Calculated properties

Task: estimate the r2SCAN+rVV10 result for the etch step (*O)2Si(OH)2 + H3PO4(g) → (*O)Si(OH)2(OPO(OH)2) + *OH (H3PO4 breaking the Si-O back bond) on α-quartz SiO2(0001) with 9.7 geminal silanols per nm² (1.44 nm² cell).
Answer: Δμ⊥ per cell (initial surface → adsorbed products, outward positive) -0.07 e Å

Q: What does r2SCAN+rVV10 give for the etch step (*Si)2(*SiH)Si(NH2) + HF(g) → (*Si)2SiF(NH2) + *SiH2 (HF breaking the Si-Si dimer bond) on (100) face of silicon in the 2×1 reconstruction, with each dimer passivated by one NH2 and one H and NH2 confined to one side of the row (simulation cell of 1.18 nm²)?
A: The change in outward dipole moment per cell from the initial surface to the transition state is -0.10 e Å, the Hirshfeld atomic charge q(F) of the reacting atom at the TS is -0.23 e, the Hirshfeld atomic charge q(H) of the reacting atom at the TS is 0.00 e and the Δμ⊥ per cell (initial surface → adsorbed products, outward positive) is 0.04 e Å.

Task: estimate the r2SCAN+rVV10 result for the etch step (*N)2(*NH)Ti(NH2) + HF(g) + H2O(g) → (*N)2(*NH)TiF + H2O(g) + NH3(g) (HF replacing NH2, with H2O as the proton's relay; Ti in place of the reacting Si atom) on β-Si3N4(0001) with 6.0 NH2 and 6.0 NH per nm² (1.50 nm² cell).
Answer: change in supercell dipole along the outward surface normal, from the pre-reaction surface to the post-reaction surface free of gaseous products -0.20 e Å

Q: What does r2SCAN+rVV10 give for the etch step (*Ge)2(*GeH)Si(OH) + HF(g) + H2O(g) → (*Ge)2(*GeH)SiF + H2O(g) + H2O(g) (HF replacing OH, with H2O as the proton's relay) on Si0.5Ge0.5(100) with Si–OH and Ge–H on every dimer, alternating between the two sides of the row (cleavage of the 1.66 Å bond of the Si initially coordinated by O at 1.66 Å and Ge at 2.39, 2.39 and 2.46 Å, cell area 1.22 nm²) (remark: one random arrangement of the alloy)?
A: The change in supercell dipole along the outward surface normal, from the pre-reaction surface to the post-reaction surface free of gaseous products is -0.16 e Å.